Computed values

With DFT (PBEsol), we obtain for Ce4CuPt3In2 (Amm2, No. 38) (remark: doubtful: the average over energy may be far from the value at the Fermi level itself, and can even change the other way) a density of states within about 0.4 eV of the Fermi energy of 3.215 states/eV per atom.
With r2SCAN+rVV10, we obtain for molybdenum replacing tantalum (Mo_Ta) in TiTaW (P3m1, No. 156) (1/9 substitution) (remark: doubtful: it includes the strain energy of another functional's geometry) a substitution energy E_sub of -0.24 eV.
With r2SCAN meta-GGA, we obtain for the (0001) surface plane of ilmenite CoTiO3 (13.8 Å thick layer) a density of states within about 0.2 eV of the Fermi energy of 0.340 states/eV per atom, a DOS spin polarization near EF of -100 % and a largest single-site spin moment (m_max) of 2.654 μB.
With r2SCAN+D3(BJ), we obtain for a neutral S vacancy (site 2 of 2) in TaS2H (R3m) (28-atom cell, from the pure elements) a formation energy E_f of 3.00 eV.
With r2SCAN+rVV10, we obtain for the (100) surface of AgCd2AlO4 (I-42m) (12.6 Å film) an E_surf of 1.49 J m⁻².
When FeGe (B20, P213) is measured, the saturation moment per atom is 0.5 μB (bulk, field-saturated helimagnet). Calculations on hexagonal FeGe (P6/mmm) with DFT (PBEsol) yield a net magnetization of 0.63 Bohr magnetons per atom.
With r2SCAN meta-GGA, we obtain for cadmium replacing copper (Cd_Cu) in CuHg2BSe4 (I-4, No. 82) (1/5 substitution) a substitution energy E_sub of -0.09 eV.
Calculations on Hg2ZnO3 (Cmc21) with r2SCAN+D3(BJ) yield a V/N of 15.2 A^3/atom.
Calculations on Ba2GaSn6 (Fm-3m) with PET-OMAD-S (machine-learned potential) (remark: without LO-TO splitting) yield a highest-frequency Γ mode without LO–TO splitting of 150 cm⁻¹.
Calculations on the (001) surface plane of FeRhS4 (P2_1/c, No. 14) (11.0 Å thick layer) with DFT (PBEsol) yield an E_surf of 0.80 J m⁻².
Calculations on the (110) surface of Pd5Ni (P4/mmm) (7.7 Å film) with BEEF-vdW yield a workfunction of 5.25 eV.
With r2SCAN meta-GGA, we obtain for the (11-20) surface plane of layered LiRhO2 (9.1 Å thick layer) an E_surf of 2.27 J m⁻².
Calculations on manganese replacing nickel (Mn_Ni) in double perovskite Ca2NiWO6 (1/4 substitution) with r2SCAN meta-GGA yield a substitution energy E_sub of -1.56 eV.
With r2SCAN meta-GGA, we obtain for Zr2VN3 (Immm, No. 71) a density of states within about 0.2 eV of the Fermi energy of 0.342 states/eV per atom, a DOS spin polarization near EF of 30.31 % and a largest single-site spin moment (m_max) of 1.940 μB.
Calculations on zinc replacing platinum (Zn_Pt) in Pt2NiAl3 (P-4m2, No. 115) (1/8 substitution) with HSE06 hybrid DFT yield a density of states within about 0.4 eV of the Fermi energy of 0.381 states/eV per atom.
Calculations on Zn2Mo3O8 (P6_3mc, No. 186) with mBEEF (remark: doubtful: it includes the strain energy of another functional's geometry) yield an enthalpy of formation of -1.92 eV atom⁻¹.